First-principles data

formation of 2 O* from surface-bound O2 on the (111) facet of Ir with an adlayer of 3.1 acetylacetonate ligands per nm², 1.61 nm² cell, acac: acetylacetonate
functional: harmonic transition-state theory on r2SCAN+rVV10//rev-vdW-DF2
remark: the same calculation in rev-vdW-DF2 missed its lab check on clean surfaces' barriers; the layer has a lower arrangement that the search missed; the barrier may be far too high, as the path may not begin at the reactant's lowest pose; counts from the reactant's rearranged layer; the top may be too high, as its layer is in a higher form than the reactant's; the search may have missed a lower arrangement of the layer; any barrier to entering the layer is left out
log10 of the reaction probability per collision from the gas (300 °C, if the layer doesn't block it): 0.0

amorphous SiO2 with 1.4 free OH per nm², etch step (*O)SiF3 + HF(g) + H2O(g) → *OH + H2O(g) + SiF4(g) (HF breaking the last Si-O back bond, with H2O as the proton's relay; once the site has reacted with 2 HF), at the Si that starts bonded to F at 1.56, F at 1.57, F at 1.58 and O at 1.59 Å, whose 1.59 Å bond breaks, 1.45 nm² cell
functional: r2SCAN+rVV10
remark: this method missed its lab check on barriers; a higher saddle may lie on the way; one patch of a glass that a learned potential made; one site of one small amorphous model; the saddle covers only a later part of the step; the surface is metastable, as it has a lower form
transition-state energy (relative to the separated reactants): -0.78 eV

S adsorbed on free-standing monolayer 1T-PtS2
functional: dielectric-dependent range-separated hybrid r2SCAN
remark: such values missed their lab check
transition level above valence band (+1/0): 0.26 eV
transition level below conduction band (+1/0): 2.90 eV
transition level relative to the vacuum level (+1/0): -7.01 eV

bare Ru(0001), C atom (in CH3; bonded to 3 H, and to 2 Ru of the surface) of the adsorbed product of the step AlMe3 → AlMe2* + Me*, coverage 0.99 per nm²
functional: r2SCAN on r2SCAN+rVV10 geometries
remark: the product may have lower forms
Bader charge of C (ground state): -0.38 e
Bader charge of C (with the core hole, counting its charge): -1.12 e
adsorbate's gain of Bader electrons with the core hole (which overstates the charge transfer): 0.72

phosphosilicate glass (PSG) with P:Si = 1:8 (Si32P4O74 model), reaction Si-O + H2O → Si-OH + H-O of one molecule with one Si-O bond, for cleavage of one 1.62 Å bond selected for a low transition-state energy, where the attacked Si has 4 O neighbors and the departing O has 2 Si neighbors, with an Si–O–Si angle of 132°
functional: rev-vdW-DF2 on r2SCAN+rVV10 geometries
remark: the same calculation in r2SCAN+rVV10 missed its lab check on reaction energies; the glass is a bond-switching model
reaction energy (from the free gas and the empty glass, negative if favourable): -0.31 eV

monoclinic (P21/c) ZrO2 with Ge on 6.25% of the cation sites, clamped to the polar phase's (001) plane at 0% biaxial strain, in its own lowest orientation, one quasi-random Zr30Ge2O64 cell
functional: PBEsol
remark: not checked against measurements
shortest edge of the pseudocubic cell: 5.033 Å
middle edge of the pseudocubic cell: 5.274 Å
longest edge of the pseudocubic cell: 5.279 Å

gaseous Ru(acac)(cod), name: (acetylacetonato)(1,5-cyclooctadiene)ruthenium
functional: r2SCAN-D4//ωB97X-D3(BJ)
remark: not checked against measurements
vertical ionization energy: 6.50 eV
adiabatic ionization energy: 6.29 eV
vertical electron affinity: 0.98 eV
adiabatic electron affinity: 1.10 eV
anion vertical detachment energy: 1.15 eV

Si dangling bond (three Si back bonds) near the interface of Al-doped HfO2/SiO2/Si(001), 0.7 Å deep in Si, interface 4, bottom Si(001)/SiO2 interface
functional: TASK
remark: one site in one model; the same calculation in HSE06 failed its lab check
effective correlation energy U (charge 0): 1.03 eV

amorphous InGaZnO4 of low density (5.24 g/cm³), In atom (bonded to 4 O; 3.72 Å from the defect) at an O vacancy holding one H (charge +1; as H on metal; the missing O was bonded to 2 In, 1 Ga and 1 Zn; nearest metals Ga at 1.8 Å, Zn at 2.0 Å, In at 2.5 Å, In at 3.1 Å and In at 3.7 Å)
functional: HSE06 on r2SCAN geometries
remark: such values missed their lab check, which had only other elements; a learned potential made the glass; the sign means little, as η is near 1
quadrupole coupling C_Q of ¹¹⁵In: -265 MHz

amorphous MoO3 with an OH density of 4.1 nm⁻², as a model of native Mo oxide, HfCl4 adsorbed on a full inhibitor layer of butanethiol (bound by BuSH + OH* → C4H9S* + H2O; 4.1 per nm²), 1.46 nm² surface unit cell
functional: r2SCAN+rVV10
remark: one patch of a glass that a learned potential made
shortest distance from the molecule's Hf to the surface's O: 2.23 Å
height of the precursor's Hf above the undisturbed layer's top heavy atom: -1.2 Å
net Bader charge of the adsorbed molecule: -0.05 e

rutile TiO2 with 2 Y for Ti and 1 O vacancy in 16 formula units, lowest arrangement found, stress-free, space group P1, the ideal rutile cell's axes a ≤ b
functional: LDA
remark: not checked against measurements; the rutile cell is partly reconstructed; the rutile cell can't hold a distortion that may lower it; undoped rutile TiO2 comes out much too soft; includes local shifts around the defects
mean polar displacement of Ti along a: 0.044 Å
mean polar displacement of Ti along b: 0.037 Å
mean polar displacement of Ti along c: 0.021 Å

TiN(100) (clean surface), reaction MoOF4 → MoOF4* (between the inhibitors) at a full inhibitor layer of butanethiol (bound by BuSH → C4H9S* + ½ H2; 5.6 per nm²), less one molecule per cell,, 1.78 nm² surface unit cell
functional: optB88-vdW//r2SCAN+rVV10
remark: not checked against measurements; other bonds change too; the reference layer relaxed to a lower form
reaction energy (from the separated reactants to the adsorbed products): -1.69 eV

slab model of the orthorhombic Pca21 Hf0.5Zr0.5O2 (111) surface (free-standing, 5 cation layers), polar axis: c, ordering: alternate Hf and Zr planes, adsorbates per 45 Å²: 1 OH⁻ on positive face, 1 H⁺ on negative face
functional: r2SCAN+rVV10
remark: not checked against measurements
mean bond length of O bound to 2 cations (at the polarization's positive face): 2.02 Å
mean Bader charge of O bound to 2 cations (at the polarization's positive face): -1.28 e
mean bond length of O bound to 3 cations (at the polarization's positive face): 2.18 Å
mean Bader charge of O bound to 3 cations (at the polarization's positive face): -1.33 e
mean bond length of O bound to 4 cations (at the polarization's positive face): 2.19 Å
mean Bader charge of O bound to 4 cations (at the polarization's positive face): -1.35 e

reaction cyclo[CCHCHCHCHCH]* → CHCHCHCHCHC* on Al-terminated γ-TiAl(110)
functional: harmonic transition-state theory on r2SCAN+rVV10//rev-vdW-DF2
remark: the same calculation in rev-vdW-DF2 missed its lab check on barriers; the slab's lower magnetic state isn't used
log10 of the forward rate constant in s⁻¹ (200 °C): 7.4
log10 of the forward rate constant in s⁻¹ (300 °C): 8.1
log10 of the forward rate constant in s⁻¹ (400 °C): 8.6
log10 of the backward rate constant in s⁻¹ (300 °C): 3.4

gaseous PbOF, name: fluorooxolead
functional: B2GP-PLYP-D3(BJ)//ωB97X-D3(BJ)
remark: not checked against measurements
vertical ionization energy: 10.63 eV
vertical electron affinity: 2.76 eV
adiabatic electron affinity: 3.04 eV
anion vertical detachment energy: 3.43 eV

reaction Mo((CH3)3CN)(N(CH3)2)* → Mo(N(CH3)2)* + (CH3)3CN* on Si-terminated Mo5Si3(110)
functional: r2SCAN+rVV10//rev-vdW-DF2
remark: this method puts whole depositions too far uphill; a ligand is bound by another atom than usual
reaction energy (each species adsorbed separately): -0.02 eV

wurtzite Al0.75Sc0.25N with 8.33% La on the cation sublattice, (0001) film with εxx = εyy = -1% in the film plane, one Al32Sc12La4N48 SQS supercell, all dipoles reversed together via the layered hexagonal structure
functional: LDA
remark: not checked against measurements
energy of the reversed state relative to the start, with the dopants left in place: 21.6 meV per formula unit
spontaneous polarization (half the charge switched along c): 116.2 μC/cm²

gas-phase abstraction Ru(C2H5)Cp(CO)2 + H → Ru(CH3CH)Cp(CO)2 + H2
functional: ωB97X-D3(BJ)
reaction entropy at 298 K and 1 bar: 29.9 J/(mol K)
zero-point contribution to the reaction enthalpy: -11.4 kJ/mol

reaction Rh(CH3C(O)CHC(CH2)O)(acac)* → Rh(acac)* + CH3C(O)CHC(CH2)O* on Rh(111) precovered with 2.5 I per nm², 1.57 nm² cell, acac: acetylacetonate
functional: RPBE//rev-vdW-DF2
remark: this method puts whole depositions too far uphill
reaction energy (each species adsorbed separately): 0.04 eV

non-polar orthorhombic (Pbcn) HfO2 with Y on 6.25% of the cation sites, compensating vacancies on 1.56% of the O sites and uncompensated vacancies on 3.12% of the O sites, cell and ions relaxed to zero stress, single Hf30Y2O61 SQS cell
functional: r2SCAN+rVV10
remark: not checked against measurements; an electronic state is unsure
shortest edge of the pseudocubic cell: 4.948 Å
middle edge of the pseudocubic cell: 5.195 Å
longest edge of the pseudocubic cell: 5.655 Å

wurtzite gallium mononitride, H at an interstitial site next to a Ga monovacancy (H_{i}–V_{Ga}), charge -1, spin 1/2, about C1 symmetry, nucleus: N with 3 Ga at 1.93 to 1.94 Å, with the most spin
functional: HSE06
principal ¹⁴N hyperfine value (smallest in size): -2.46 MHz
principal ¹⁴N hyperfine value (middle in size): -2.53 MHz
principal ¹⁴N hyperfine value (largest in size): 112 MHz
core-polarization part of the isotropic ¹⁴N hyperfine coupling: -39.0 MHz

wurtzite AlN with Sc on 8.33% of the cation sites, stress-free, one quasi-random Al44Sc4N48 cell, single domain
functional: PBEsol
piezoelectric constant d33: 8.7 pm/V
piezoelectric constant d31: -3.4 pm/V
piezoelectric constant d15: -3.0 pm/V
piezoelectric constant d33,f of a clamped film (along c): 6.02 pm/V

rutile TiO2 with 2 Dy for Ti and 1 O vacancy in 16 formula units, lowest arrangement found, stress-free, space group P1, the ideal rutile cell's axes a ≤ b
functional: r2SCAN+rVV10
remark: not checked against measurements; the rutile cell is partly reconstructed; the rutile cell can't hold a distortion that may lower it
lattice constant a: 4.632 Å
lattice constant b: 4.655 Å
lattice constant c: 3.047 Å
volume per formula unit: 32.80 Å³
largest deviation of a cell angle from 90°: 2.9 degrees

substitutional Ni at a top-layer Co site of the Co/Si-terminated CoSi2(110) surface
functional: rev-vdW-DF2
remark: this method missed its lab check on pure metals
substitution energy (Ni taken from ferromagnetic solid Ni, Co returned to ferromagnetic solid Co): -0.19 eV
segregation energy (from the like site 3.8 Å deep, negative if this site is favored): -0.23 eV

polar Pca2₁ phase of HfO2 with 6.25 cat.% In and compensating vacancies on 1.56% of O sites, one Hf30In2O63 quasi-random supercell as a single-domain (111) film, equibiaxial strain of +2%, Voigt axes set with 1 on the long axis and 3 on the polarization vector counted from the fluorite structure
functional: r2SCAN
remark: not checked against measurements
elastic constant C44: 83 GPa
elastic constant C55: 57 GPa
elastic constant C66: 102 GPa

CuAu-I ordered As2GaIn (P-4m2, #115), Na_{i} migration, an ordered alloy, path: the lowest for long-range travel within one plane, charge +1
functional: r2SCAN
remark: a rival form or path lies close; not checked against measurements
migration barrier at a hydrostatic volume change of -1.5%: 0.825 eV
migration barrier at a hydrostatic volume change of +1.5%: 0.784 eV
migration barrier at -2% biaxial strain in the (001) plane: 0.819 eV
migration barrier at +2% biaxial strain in the (001) plane: 0.780 eV
migration barrier at -1% strain under uniaxial stress along [100] of the tetragonal cell in the most favourable orientation: 0.781 eV
migration barrier at +1% strain under uniaxial stress along [100] of the tetragonal cell in the most favourable orientation: 0.772 eV

Si DB (back bonds: 2 Si, 1 O) + F near the HfO2/Si(001) interface, 0.5 Å beneath the top (001) surface of Si in contact with HfO2, interface 1
functional: HSE06
remark: one site in one model; shallow levels aren't counted; a lower structure may be missing
stable charge across the gap of Si: 0.00 e

m-hafnium dioxide, W-on-Hf substitution (W_{Hf}), N↑ − N↓ equivalent to 2 μB at q = -2 and 1 μB at q = -3, higher-lying local minimum at q = -3
functional: DD-r2SCAN
remark: one charge is never the lowest (negative U); the same atoms are lower as another defect; such values missed their lab check
vertical photoionization energy (electron release from charge -3): 1.39 eV

(0001) surface of β-Si3N4 with NH2 and NH coverages of 6.0 and 6.0 nm⁻², Cl atom (in ClH4HfN2; bonded to Hf; accepting an H bond from N) of the adsorbed product of the step N-HfCl2(NH2)* + NH3 → N-HfCl(NH2)2* + HCl (earlier: HfCl4 binds at N-H and loses Cl as HCl, then NH3 replaces the grafted group's Cl with NH2, releasing HCl), areal coverage of 0.67 per square nanometer
functional: r2SCAN+rVV10
remark: the product may have lower forms
bond length Cl-Hf: 2.56 Å
hydrogen-bond length from H to its acceptor (accepted from N): 2.35 Å
height above the adsorbate-free surface's top heavy atom: 2.5 Å

a-InGaZnO (In:Ga:Zn = 2:1:2), O atom (neighbours Zn at 1.97 Å (which has 4 O), In at 2.13 Å (6 O), Zn at 2.13 Å (4 O), In at 2.15 Å (5 O); 2.89 Å from the defect) at an O vacancy (charge +2; the missing O was bonded to 2 Ga and 1 Zn; nearest metals Zn at 2.1 Å, Ga at 2.3 Å, Ga at 2.8 Å, Zn at 3.1 Å and In at 3.1 Å), broadening of 1 eV, energy axis shifted so the ZnO peak matches experiment
functional: LAK with a full core hole on r2SCAN geometries
remark: not checked against measurements; a learned potential made the glass
peak cross-section of the O K-edge absorption (1st of 2 peaks): 0.97 Mb
peak cross-section of the O K-edge absorption (2nd of 2 peaks): 0.78 Mb

gas-phase dissociation InMe2(AsH3) → InMe2 + AsH3
functional: r2SCAN-D4//ωB97X-D3(BJ)
remark: not checked against measurements
bond dissociation energy at 0 K: 0.20 eV

the gas-phase ion-pair formation e⁻ + Hf(NH2)2(NMe2)2 → Hf(NH2)(NMe2)2⁺ + NH2⁻ + e⁻
functional: PBE0-D3(BJ)//ωB97X-D3(BJ)
remark: not checked against measurements
thermochemical threshold energy at 0 K: 9.31 eV